Calculated properties

compound  symmetry  theory  remark  result
PbMnCl5  C2/c, #15  r2SCAN+U+rVV10  -  Pb 6s PDOS per atom integrated over occupied states 2.0; occupied Pb 6s band center relative to the valence band maximum -6.06 eV; Pb 6p PDOS per atom integrated over occupied states 1.2; Mn 3d PDOS per atom integrated over occupied states 5.1; occupied Mn 3d band center relative to the valence band maximum -3.62 eV; Cl 3p PDOS per atom integrated over occupied states 5.5
Sc2Pd9Zn  P4/mmm, #123  DFT (r2SCAN)  -  Sc 3d PDOS per atom integrated over occupied states 1.7; EF-referenced center of mass of the occupied Sc 3d partial DOS -2.56 eV; Pd 4d PDOS per atom integrated over occupied states 9.4; EF-referenced center of mass of the occupied Pd 4d partial DOS -2.67 eV; Zn 3d PDOS per atom integrated over occupied states 10; EF-referenced center of mass of the occupied Zn 3d partial DOS -6.88 eV
La2Pd3AlSi4  P-4m2, #115  DFT (r2SCAN)  metallic, and in good metals electrons carry most of the heat  B/G 2.23; compressional wave velocity 5.40 km/s; transverse acoustic velocity 2.86 km/s; Debye sound velocity vD 3.20 km/s; θD 360 K; amorphous limit of the lattice thermal conductivity 0.88 W/m-K
Zr2Pd4Cu3  C2/m, #12  DFT (r2SCAN)  -  average volume per atom 15 Å^3/atom
VB3  C2/m, #12  DFT (r2SCAN)  -  Re(ε) at 633 nm 6.3; optical dielectric constant (imaginary part, 633 nm) 26
Ca6Sb2AsP  P21/c, #14  r2SCAN+rVV10  -  Sb 5s PDOS per atom integrated over occupied states 1.8; occupied Sb 5s band center relative to the valence band maximum -8.01 eV; Sb 5p PDOS per atom integrated over occupied states 4.9; occupied Sb 5p band center relative to the valence band maximum -1.07 eV; As 4s PDOS per atom integrated over occupied states 1.8; occupied As 4s band center relative to the valence band maximum -9.48 eV
Mn(NH2SO3)2·4H2O  P21/c, #14  r2SCAN+U+rVV10  -  enthalpy of formation -1.1 eV per atom
SrMg2Ge2  I4/mmm  DFT (r2SCAN)  -  K0 51 GPa
defect chalcopyrite zinc aluminum telluride  -  r2SCAN+rVV10  -  electron DOS effective mass 0.40 m_e; NC (300 K) 6.4e+18 per cm³; E_CB2 − E_CB1 0.25 eV; valence-band hole effective mass 0.65 m_e; mh* (DOS) 2.0 m_e; hole effective density of states (Nv) at 300 K 7.3e+19 per cm³
cryolite-type Na3CuF6  -  DFT (r2SCAN)  -  first-neighbor distance r(Cu–F) 1.88 angstrom; first-neighbor distance r(Na–F) 2.21 angstrom
C14H32Cl8Fe2N4O6  P-1  hybrid DFT (HSE06)  -  computed min. direct gap 3.41 eV
RbSr2CdF8  Pmmm, #47  DFT (r2SCAN)  -  electron band mass 36.00 m_e